According to harmonic transition-state theory on rev-vdW-DF2, the reaction H2O2* → 2 OH* on Ir(111) precovered with 2.9 PF3 per nm² (1.03 nm² cell) (remark: this method missed its lab check on clean surfaces' barriers; any barrier to entering the layer is left out) has a log10(sr) at 300 °C, with sr the reactive sticking coefficient without blocking by the layer of 0.0.

According to harmonic transition-state theory on RPBE//rev-vdW-DF2, the dissociation of adsorbed CH3OH into adsorbed CH2OH and H on CO-precovered Mo(110) (7.1 CO per nm²) (simulation cell of 1.12 nm² in the surface plane) (remark: any barrier to entering the layer is left out) has a log10(sr) at 300 °C, with sr the reactive sticking coefficient without blocking by the layer of -10.1.

At the harmonic transition-state theory on optB88-vdW//rev-vdW-DF2 level, the reaction Ru(dmbd)(CO)3* → Ru(CH3C(CH)C(CH2)CH3)(CO)3* + H* on Ru(10-15) precovered with 1.2 dmbd per nm² (1.69 nm² cell, dmbd: 2,3-dimethylbutadiene) (remark: the same calculation in rev-vdW-DF2 missed its lab check on clean surfaces' barriers; may be too fast, as any rise to the separated fragments isn't counted) shows a log10(sr) at 300 °C, with sr the reactive sticking coefficient without blocking by the layer of 0.0.

At the harmonic transition-state theory on r2SCAN+rVV10//rev-vdW-DF2 level, bond cleavage in HCHO* to yield CH2* and O* on Rh(111) with an acetylacetonate adlayer of 1.9 ligands nm⁻² (1.57 nm² cell, acac: acetylacetonate) (remark: the same calculation in rev-vdW-DF2 missed its lab check on clean surfaces' barriers; any barrier to entering the layer is left out; the slab's lower magnetic state isn't used) shows a log10(sr) at 300 °C, with sr the reactive sticking coefficient without blocking by the layer of -2.5.

At the harmonic transition-state theory on r2SCAN+rVV10//rev-vdW-DF2 level, the reaction SiH2I2* → SiHI2* + H* on Ru/Si-terminated CsCl-type RuSi(110) precovered with 12.3 O per nm² (0.97 nm² cell) (remark: the same calculation in rev-vdW-DF2 missed its lab check on clean surfaces' barriers; the layer has a lower arrangement that the search missed; the surface itself rearranges; counts from the reactant's rearranged layer; the search may have missed a lower arrangement of the layer; may include a further rebuilding of the surface) shows a log10(sr) at 300 °C, with sr the reactive sticking coefficient without blocking by the layer of -7.9.

According to harmonic transition-state theory on optB88-vdW//rev-vdW-DF2, the reaction SiH4* → SiH3* + H* on Si-terminated CoSi2(111) precovered with 3.4 acac per nm² (1.49 nm² cell, acac: acetylacetonate) (remark: the same calculation in rev-vdW-DF2 missed its lab check on clean surfaces' barriers; the layer has a lower arrangement that the search missed; the surface itself rearranges; counts from the reactant's rearranged layer; the top may be too high, as its layer is in a higher form than the reactant's) has a log10(sr) at 300 °C, with sr the reactive sticking coefficient without blocking by the layer of -11.7.

At the harmonic transition-state theory on rev-vdW-DF2 level, the splitting of surface-bound SiH2I2 into adsorbed SiH2I and one iodine adatom on the silicon-terminated (110) face of Mo3Si precovered with 14.8 fluorine atoms per square nanometer (simulation cell of 1.35 nm² in the surface plane) (remark: this method missed its lab check on clean surfaces' barriers; the layer has a lower arrangement that the search missed; the surface itself rearranges; counts from the reactant's rearranged layer; the top may be too high, as its layer is in a higher form than the reactant's; may include a further rebuilding of the surface; only an estimate, as no saddle converged) shows a log10(sr) at 300 °C, with sr the reactive sticking coefficient without blocking by the layer of -22.1.

At the harmonic transition-state theory on r2SCAN+rVV10//rev-vdW-DF2 level, the splitting of surface-bound TiI4 into adsorbed TiI3 and one iodine adatom on the aluminum-terminated (110) face of Al3Ti precovered with 17.9 titanium atoms per square nanometer (simulation cell of 1.4 nm² in the surface plane) (remark: the same calculation in rev-vdW-DF2 missed its lab check on clean surfaces' barriers; may include the slab's own magnetism; the program warned about an electronic state; may be too fast, as any rise to the separated fragments isn't counted) shows a reactive sticking coefficient at 300 °C (log10) of 0.0.